Simulation summary

Crystal	Symmetry	Method	Volume [Å³ per atom]
Mg$_2$Hg$_2$S$_3$Se	P3m1	DFT-PBE	26.4